When monoclinic LaMn4Am3O12 (space group Pm) is calculated with r2SCAN+U, the Am 6d electron count per atom (filled states) is 1.2, the americium 6d band centre (filled states only, Fermi level at zero) is -4.62 eV, the Am 5f electron count per atom (filled states) is 6.2, the americium 5f band centre (filled states only, Fermi level at zero) is -0.80 eV, the O 2p electron count per atom (filled states) is 4.9 and the oxygen 2p band centre (filled states only, Fermi level at zero) is -4.06 eV.
We ran r2SCAN+rVV10 on rhombohedral Y8GeP3Te4 (space group R-3m) and found that its Y 4d electron count per atom (filled states) is 2.1, its Ge 4s electron count per atom (filled states) is 1.3, its germanium 4s band centre (filled states only, Fermi level at zero) is -8.49 eV, its Ge 4p electron count per atom (filled states) is 3.3, its germanium 4p band centre (filled states only, Fermi level at zero) is -1.97 eV and its P 3p electron count per atom (filled states) is 4.0.
When monoclinic RaTi(AsO4)2 (space group C2/m) is calculated with DFT-r2SCAN, the mean Ra Bader volume is 29.2 Å^3, the mean Ti Bader volume is 6.8 Å^3, the mean As Bader volume is 7.9 Å^3 and the mean O Bader volume is 16.1 Å^3.
We ran DFT-r2SCAN on rhombohedral BaPd6In12 (space group R-3m) and found that its C_abs/V of a small sphere in water (400–700 nm) is 16 μm²/μm³ and its C_abs/V of a small sphere in water (700–1350 nm) is 3.5 μm²/μm³.
We ran r2SCAN+rVV10 on monoclinic PtS2Cl2 (space group C2/m) and found that its dE_g/dP is 52.9 meV/GPa, its calculated volumetric deformation potential of the energy gap is -1.55 eV, its calculated dE_g^dir/d ln V is -0.64 eV and its modulus of hydrostatic compression is 29.4 GPa.
When cubic HfTiNiRh (space group F-43m) is calculated with DFT-r2SCAN, the CIELAB lightness L* is 66, the CIE a* is 5, the color parameter b* is -8 and the chroma C* is 9.
When rhombohedral Rb3Sc2Cl9 (space group R-3c) is calculated with r2SCAN+rVV10, the mean Rb Bader volume is 27.8 Å^3, the mean Sc Bader volume is 9.6 Å^3 and the mean Cl Bader volume is 31.0 Å^3.
When orthorhombic LaPd2Au2Zn (space group Cmmm) is calculated with DFT-r2SCAN, the La 5d electron count per atom (filled states) is 2.1, the lanthanum 5d band centre (filled states only, Fermi level at zero) is -3.24 eV, the La 4f electron count per atom (filled states) is 0.2, the lanthanum 4f band centre (filled states only, Fermi level at zero) is -2.72 eV, the Pd 4d electron count per atom (filled states) is 9.4 and the palladium 4d band centre (filled states only, Fermi level at zero) is -2.89 eV.
We ran r2SCAN+rVV10 on Ag2MgSiTe4 (space group I-42m) and found that its dE_g/dP is 55.5 meV/GPa, its calculated volumetric deformation potential of the energy gap is -2.57 eV, its calculated dE_g^dir/d ln V is -2.57 eV and its modulus of hydrostatic compression is 46.3 GPa.
When rhombohedral Y3Fe8Ni (space group R-3m) is calculated with DFT-r2SCAN, the incompressibility is 110 GPa.
We ran DFT-r2SCAN on La2Pd4In3 (space group Cmce) and found that its La-5d N(EF) per eV per La atom is 0.87, its La-4f N(EF) per eV per La atom is 0.10, its Pd-4d N(EF) per eV per Pd atom is 0.28, its In-5s N(EF) per eV per In atom is 0.060 and its In-5p N(EF) per eV per In atom is 0.62.
When orthorhombic La2Cu2O5 (space group Pbam) is calculated with r2SCAN shifted to the HSE06 gap, the long-wavelength limit of the optical refractive index n∞ is 2.44, the clamped-ion dielectric permittivity ε(∞) is 5.93, the index of refraction at 589 nm is 2.62, the zero-frequency electronic birefringence Δn(0) is 0.374, the birefringence Δn at 589 nm is 0.525 and the Abbe number is 8.6.